First-principles data

| crystal | symmetry | experiment | method | remark | result |
|---|---|---|---|---|---|
| P213 CoSi(111) on R-3m Pt3Te4(0001) | - | - | r2SCAN+rVV10 | - | W_sep 1.69 J/m2; shortest nearest-neighbour distance across the interface 2.45 Å; contact potential difference Φ(CoSi) − Φ(Pt3Te4) 0.195 eV |
| cubic Si(110) with an antifluorite Na2O(110) overlayer, coincidence cell 4 | - | - | r2SCAN+rVV10 with HSE06 band edges | - | VBM of Na2O relative to Si -3.29 eV; CBM of Na2O relative to Si -0.809 eV |
| rhombohedral NiBr2(0001) covered by fcc Cu(110) | - | - | r2SCAN+rVV10 | - | shortest nearest-neighbour distance across the interface 2.52 Å; interfacial dipole -0.398 eV |
| Pnnm RuP2(010) on P42/mnm TiO2(110) | - | - | r2SCAN+rVV10 | - | W_sep 0.762 J/m2; shortest nearest-neighbour distance across the interface 1.59 Å; interfacial dipole 0.155 eV |
| Cu(111) on Li3PO4(110) | - | - | r2SCAN+rVV10 | - | interlayer distance at the interface 2.26 Å |
| Hf2TiN2 (hafnium titanium nitride) | Immm, no. 71 | - | r²SCAN | - | ρ 11.07 g/cm3; energy above the convex hull of competing phases 120 meV per atom; crystal binding energy relative to isolated atoms 6.92 eV atom⁻¹; Fermi-level density of states 0.51 per eV per atom |
| tetragonal TiAl3(112)/ferroelectric orthorhombic HfO2(110), coincidence cell 2 | - | - | r2SCAN+rVV10 with HSE06 band edges | this method failed a lab check: a barrier's change between two metals on one substrate | Ec − EF at the interface 1.68 eV; EF − Ev at the interface 4.36 eV |
| Ir(111) on Ca-terminated CaSnO3(010) | - | - | r2SCAN+rVV10 | this method failed a lab check: a work of adhesion's change between two substrates | W_sep 1.19 J/m2; work of adhesion (limited to the metal's work of cohesion) 1.19 J/m2; Young–Dupré contact angle 126 deg |
| Zr3Nb on amorphous SiO2 | - | - | r2SCAN with HSE06 band edges | a learned potential made the glass; doubtful | EF − Ev at the interface 5.62 eV |
| hexagonal K3P(0001) covered by cubic BAs(111)B, coincidence cell 3 | - | - | r2SCAN+rVV10 | - | W_sep 1.08 J/m2; shortest nearest-neighbour distance across the interface 3.26 Å |
| cubic VN(100) covered by antiperovskite Ti3AlC(100) | - | - | r2SCAN+rVV10 | - | W_sep 4.65 J/m2; shortest nearest-neighbour distance across the interface 2.01 Å; contact potential difference Φ(Ti3AlC) − Φ(VN) 0.563 eV |
| monolayer phosphorene on Ta2Se | - | - | r2SCAN+rVV10 | - | energy per unit area to separate the interface into unrelaxed slabs 0.362 J/m2; equilibrium interlayer distance deq 3.33 Å; contact work function 3.76 eV; sheet-induced vacuum level shift 0.514 eV |
| interface of Si with Ge0.3125Si0.6875 on Ge0.3125Si0.6875(001) | - | - | HSE06 + SOC | - | CBM of Ge0.3125Si0.6875 relative to Si 0.252 eV; VBM of Si relative to Ge0.3125Si0.6875 -0.170 eV; calculated band gap of Si 0.918 eV; calculated band gap of Ge0.3125Si0.6875 1.00 eV |
| orthorhombic HfSi(001) covered by cubic Fe(110) | - | - | r2SCAN+rVV10 | - | W_sep 3.50 J/m2; shortest nearest-neighbour distance across the interface 2.27 Å; contact potential difference Φ(Fe) − Φ(HfSi) 1.16 eV |
| trigonal SnSe2(0001) with a hexagonal Sc2O2S(0001) overlayer | - | - | r2SCAN+rVV10 with HSE06 band edges | - | VBM of Sc2O2S relative to SnSe2 0.249 eV; CBM of Sc2O2S relative to SnSe2 2.22 eV |
| fcc Co(111)/hexagonal MoS2(0001) | - | Co on MoS2: Schottky barrier for electrons = 38 meV (monolayer, flatband barrier, direct contact without hBN) | r2SCAN+rVV10 with HSE06 band edges | this method failed a lab check: a barrier's change between two metals on one substrate | Ec − EF at the interface 0.671 eV; EF − Ev at the interface 0.775 eV |
| AlBa/a-Al2O3 interface | - | - | r2SCAN with HSE06 band edges | a learned potential made the glass; doubtful | EF − Ev at the interface 5.10 eV |
| SnSe2/GeS bilayer | - | - | r2SCAN+rVV10 with HSE06 band edges | this method failed a lab check: barrier for holes | VBM of GeS relative to SnSe2 0.849 eV |
| Fm-3m Cu(100) on P-3m1 PtS2(0001) | - | - | r2SCAN+rVV10 | this method failed a lab check: work of separation | W_sep 1.40 J/m2 |
| trigonal CaMg2Bi2(10-11) covered by tetragonal MnAl(201) | - | - | r2SCAN+rVV10 | this method failed a lab check: work of separation | W_sep 1.04 J/m2 |
| hexagonal ZrB2(0001) covered by fcc Pt(111), coincidence cell 2 | - | - | r2SCAN+rVV10 | - | W_sep 6.14 J/m2; shortest nearest-neighbour distance across the interface 2.58 Å; contact potential difference Φ(Pt) − Φ(ZrB2) 1.15 eV |
| chalcopyrite CuAlTe2(001) covered by sodalite-type Ca4Al6O13(100) | - | - | r2SCAN+rVV10 | - | W_sep 0.735 J/m2; shortest nearest-neighbour distance across the interface 1.72 Å; interfacial dipole 0.387 eV |
| I4/mmm Li2CN2(100) on P42/mnm SnO2(110) | - | - | r2SCAN+rVV10 | - | W_sep 1.13 J/m2; shortest nearest-neighbour distance across the interface 2.05 Å; interfacial dipole -1.60 eV |
| cubic BeS(110) with a monoclinic Ga4GeO8(201) overlayer | - | - | r2SCAN+rVV10 with HSE06 band edges | - | VBM of Ga4GeO8 relative to BeS -1.95 eV; CBM of Ga4GeO8 relative to BeS -1.78 eV |
| M'-GdTaO4(001) covered by tetragonal BaO2(001) | - | - | r2SCAN+rVV10 | - | W_sep 0.956 J/m2; shortest nearest-neighbour distance across the interface 2.47 Å; interfacial dipole -1.61 eV |
| SrFI/PtSe2 bilayer | - | - | r2SCAN+rVV10 | - | interfacial binding energy (Eb) 10.8 meV/Å^2; van der Waals gap 3.67 Å; interfacial dipole -0.134 eV |
| RhIr3 | I4/mmm | - | r²SCAN | - | formation enthalpy 0.0 eV atom⁻¹ |
| P6/mmm LaCu2(10-10) on F-43m InP(110) | - | - | r2SCAN+rVV10 | - | shortest nearest-neighbour distance across the interface 2.30 Å; interfacial dipole -0.594 eV |
| LaOI on MoS2 | - | - | HSE06 with r2SCAN's spin-orbit shift | - | calculated band gap of MoS2 2.07 eV; calculated band gap of LaOI 4.50 eV |
| Fm-3m Au(111) on Cmcm ZrTe5(010) | - | - | r2SCAN+rVV10 | - | W_sep 0.682 J/m2; shortest nearest-neighbour distance across the interface 2.67 Å; contact potential difference Φ(Au) − Φ(ZrTe5) 0.641 eV |
| R-3m CsICl2(11-20) on I-42d CuInS2(101), fit 2 | - | - | r2SCAN+rVV10 | - | W_sep 0.265 J/m2; shortest nearest-neighbour distance across the interface 2.65 Å; interfacial dipole -1.26 eV |
| Pnma Fe3C(110) on F-43m SiC(100) | - | - | r2SCAN+rVV10 with HSE06 band edges | this method failed a lab check: a barrier's change between two metals on one substrate | Ec − EF at the interface 0.408 eV; EF − Ev at the interface 1.82 eV |